Within r²SCAN, Ce2N2Se [P-3m1] (remark: without LO-TO splitting) is found to have a highest zone-center phonon frequency of 468 cm-1.
Within optB86b-vdW, SrMg2H6 [P4/mmm] (pressure: 16 GPa) is found to have a volume of 10.0 Å³/atom.
Within PET-OMAD-S (machine-learned potential), Zr3MoSi2 [Cmmm] is found to have a formation energy of -0.55 eV/atom.
Within HSE, BaScIn2 [P4/mmm] is found to have a lowest optical phonon at the zone centre (negative if imaginary) of 74.33 cm⁻¹.